Computed values

monoclinic LiEuP₄O₁₂ (lithium europium tetraphosphate) (C2/c), T = 600 K | DFT (r2SCAN) | frequency at which the normalised accumulated lattice thermal conductivity for 100 nm crystallites reaches 50% 59 cm-1 | frequency at which the normalised accumulated lattice thermal conductivity for 100 nm crystallites reaches 90% 566 cm-1
rhombohedral MgMnGa₂O₆ (R3), T = 300 K | r²SCAN+U | frequency at which the normalised accumulated lattice thermal conductivity for 100 nm crystallites reaches 50% 110 cm-1 | frequency at which the normalised accumulated lattice thermal conductivity for 100 nm crystallites reaches 90% 259 cm-1
monoclinic BaAgScTe₃ (P2₁/m), T = 300 K | r²SCAN+rVV10 | frequency at which the normalised accumulated lattice thermal conductivity for 100 nm crystallites reaches 50% 37 cm-1 | frequency at which the normalised accumulated lattice thermal conductivity for 100 nm crystallites reaches 90% 109 cm-1
antifluorite lithium selenide, T = 300 K | DFT (r2SCAN) | frequency at which the normalised accumulated lattice thermal conductivity for 100 nm crystallites reaches 50% 93 cm-1 | frequency at which the normalised accumulated lattice thermal conductivity for 100 nm crystallites reaches 90% 295 cm-1
monoclinic HgWO₄ (mercury tungstate) (C2/c), T = 300 K | DFT (r2SCAN) | frequency at which the normalised accumulated lattice thermal conductivity for 100 nm crystallites reaches 50% 59 cm-1 | frequency at which the normalised accumulated lattice thermal conductivity for 100 nm crystallites reaches 90% 318 cm-1
trigonal BiGeSbO₆ (P312), T = 300 K | DFT (r2SCAN) | frequency at which the normalised accumulated lattice thermal conductivity for 100 nm crystallites reaches 50% 101 cm-1 | frequency at which the normalised accumulated lattice thermal conductivity for 100 nm crystallites reaches 90% 350 cm-1
Zr3N4 (Fd-3m), at 600 K | DFT (r2SCAN) | frequency at which the normalised accumulated lattice thermal conductivity for 100 nm crystallites reaches 50% 95 cm-1 | frequency at which the normalised accumulated lattice thermal conductivity for 100 nm crystallites reaches 90% 298 cm-1
tetragonal CuGa₅Te₈ (P4̄2m), T = 300 K | r²SCAN+rVV10 | frequency at which the normalised accumulated lattice thermal conductivity for 100 nm crystallites reaches 50% 42 cm-1 | frequency at which the normalised accumulated lattice thermal conductivity for 100 nm crystallites reaches 90% 74 cm-1
monoclinic gallium(III) sulfide, T = 600 K | DFT (r2SCAN) | frequency at which the normalised accumulated lattice thermal conductivity for 100 nm crystallites reaches 50% 55 cm-1 | frequency at which the normalised accumulated lattice thermal conductivity for 100 nm crystallites reaches 90% 106 cm-1
orthorhombic CsGdCdSe₃ (Cmcm), T = 300 K | r²SCAN+rVV10 | frequency at which the normalised accumulated lattice thermal conductivity for 100 nm crystallites reaches 50% 44 cm-1 | frequency at which the normalised accumulated lattice thermal conductivity for 100 nm crystallites reaches 90% 127 cm-1
Tl2Ni3Se4 (Fmmm), at 300 K | DFT (r2SCAN) | frequency at which the normalised accumulated lattice thermal conductivity for 100 nm crystallites reaches 50% 83 cm-1 | frequency at which the normalised accumulated lattice thermal conductivity for 100 nm crystallites reaches 90% 164 cm-1
orthorhombic RbAs (P2₁2₁2₁), T = 300 K | r²SCAN+rVV10 | frequency at which the normalised accumulated lattice thermal conductivity for 100 nm crystallites reaches 50% 31 cm-1 | frequency at which the normalised accumulated lattice thermal conductivity for 100 nm crystallites reaches 90% 87 cm-1
trigonal SrMg₂P₂ (P3̄m1), T = 600 K | DFT (r2SCAN) | frequency at which the normalised accumulated lattice thermal conductivity for 100 nm crystallites reaches 50% 88 cm-1 | frequency at which the normalised accumulated lattice thermal conductivity for 100 nm crystallites reaches 90% 207 cm-1
orthorhombic Ba₂YInSe₅ (Cmc2₁), T = 300 K | r²SCAN+rVV10 | frequency at which the normalised accumulated lattice thermal conductivity for 100 nm crystallites reaches 50% 45 cm-1 | frequency at which the normalised accumulated lattice thermal conductivity for 100 nm crystallites reaches 90% 104 cm-1
monoclinic InSbSe (Pm), T = 300 K | r²SCAN+rVV10 | frequency at which the normalised accumulated lattice thermal conductivity for 100 nm crystallites reaches 50% 38 cm-1 | frequency at which the normalised accumulated lattice thermal conductivity for 100 nm crystallites reaches 90% 75 cm-1
hexagonal GeS (germanium monosulfide) (P6₃mc), T = 600 K | r²SCAN+rVV10 | frequency at which the normalised accumulated lattice thermal conductivity for 100 nm crystallites reaches 50% 72 cm-1 | frequency at which the normalised accumulated lattice thermal conductivity for 100 nm crystallites reaches 90% 116 cm-1
tetragonal LaY(AsO₄)₂ (I4̄), T = 600 K | DFT (r2SCAN) | frequency at which the normalised accumulated lattice thermal conductivity for 100 nm crystallites reaches 50% 85 cm-1 | frequency at which the normalised accumulated lattice thermal conductivity for 100 nm crystallites reaches 90% 253 cm-1
orthorhombic Sr₂ZnS₃ (Pnma), T = 300 K | DFT (r2SCAN) | frequency at which the normalised accumulated lattice thermal conductivity for 100 nm crystallites reaches 50% 60 cm-1 | frequency at which the normalised accumulated lattice thermal conductivity for 100 nm crystallites reaches 90% 138 cm-1
monoclinic K₂Hg₃Ge₂S₈ (C2), T = 300 K | r²SCAN+rVV10 | frequency at which the normalised accumulated lattice thermal conductivity for 100 nm crystallites reaches 50% 28 cm-1 | frequency at which the normalised accumulated lattice thermal conductivity for 100 nm crystallites reaches 90% 101 cm-1
hexagonal Na₆CoS₄ (P6₃mc), T = 300 K | DFT (r2SCAN) | frequency at which the normalised accumulated lattice thermal conductivity for 100 nm crystallites reaches 50% 52 cm-1 | frequency at which the normalised accumulated lattice thermal conductivity for 100 nm crystallites reaches 90% 153 cm-1
monoclinic Ag₂NiMnO₄ (P2/m), T = 600 K | r²SCAN+U | frequency at which the normalised accumulated lattice thermal conductivity for 100 nm crystallites reaches 50% 133 cm-1 | frequency at which the normalised accumulated lattice thermal conductivity for 100 nm crystallites reaches 90% 302 cm-1
monoclinic Ca₂RhSbO₆ (P2₁/c), T = 600 K | DFT (r2SCAN) | frequency at which the normalised accumulated lattice thermal conductivity for 100 nm crystallites reaches 50% 86 cm-1 | frequency at which the normalised accumulated lattice thermal conductivity for 100 nm crystallites reaches 90% 344 cm-1
orthorhombic ZnTaNbO₆ (P2₁2₁2), T = 600 K | DFT (r2SCAN) | frequency at which the normalised accumulated lattice thermal conductivity for 100 nm crystallites reaches 50% 66 cm-1 | frequency at which the normalised accumulated lattice thermal conductivity for 100 nm crystallites reaches 90% 334 cm-1
orthorhombic NiTi₂O₅ (Cmcm), T = 300 K | r²SCAN+U | frequency at which the normalised accumulated lattice thermal conductivity for 100 nm crystallites reaches 50% 101 cm-1 | frequency at which the normalised accumulated lattice thermal conductivity for 100 nm crystallites reaches 90% 342 cm-1
monoclinic MgMnSi₂O₆ (C2/c), T = 600 K | r²SCAN+U | frequency at which the normalised accumulated lattice thermal conductivity for 100 nm crystallites reaches 50% 114 cm-1 | frequency at which the normalised accumulated lattice thermal conductivity for 100 nm crystallites reaches 90% 534 cm-1
orthorhombic Cu₂ZnSnS₄ (CZTS) (Pmn2₁), T = 300 K | DFT (r2SCAN) | frequency at which the normalised accumulated lattice thermal conductivity for 100 nm crystallites reaches 50% 52 cm-1 | frequency at which the normalised accumulated lattice thermal conductivity for 100 nm crystallites reaches 90% 108 cm-1
monoclinic Ba₃P₃N₇ (P2/c), T = 600 K | DFT (r2SCAN) | frequency at which the normalised accumulated lattice thermal conductivity for 100 nm crystallites reaches 50% 58 cm-1 | frequency at which the normalised accumulated lattice thermal conductivity for 100 nm crystallites reaches 90% 558 cm-1
half-Heusler ZrCoAs, T = 600 K | DFT (r2SCAN) | frequency at which the normalised accumulated lattice thermal conductivity for 100 nm crystallites reaches 50% 138 cm-1 | frequency at which the normalised accumulated lattice thermal conductivity for 100 nm crystallites reaches 90% 210 cm-1
tetragonal Sr₂FeAlO₆ (P4/mmm), T = 300 K | r²SCAN+U | frequency at which the normalised accumulated lattice thermal conductivity for 100 nm crystallites reaches 50% 122 cm-1 | frequency at which the normalised accumulated lattice thermal conductivity for 100 nm crystallites reaches 90% 375 cm-1
Cu2MgCr4S8 (R-3m), at 600 K | DFT (r2SCAN) | frequency at which the normalised accumulated lattice thermal conductivity for 100 nm crystallites reaches 50% 65 cm-1 | frequency at which the normalised accumulated lattice thermal conductivity for 100 nm crystallites reaches 90% 220 cm-1
monoclinic Ge₂SbS₃ (P2₁/m), T = 600 K | r²SCAN+rVV10 | frequency at which the normalised accumulated lattice thermal conductivity for 100 nm crystallites reaches 50% 57 cm-1 | frequency at which the normalised accumulated lattice thermal conductivity for 100 nm crystallites reaches 90% 130 cm-1
monoclinic MnPtSe₄ (C2/m), T = 600 K | r²SCAN+rVV10 | frequency at which the normalised accumulated lattice thermal conductivity for 100 nm crystallites reaches 50% 62 cm-1 | frequency at which the normalised accumulated lattice thermal conductivity for 100 nm crystallites reaches 90% 114 cm-1